| Formula | Symmetry | Theory | Mean Bader charge (Hf) [e] | Mean Bader charge (Nb) [e] | Mean Bader charge (Zn) [e] |
|---|---|---|---|---|---|
| Hf4NbZn3 | P4/mmm | r²SCAN | 0.95 | -0.63 | -1.06 |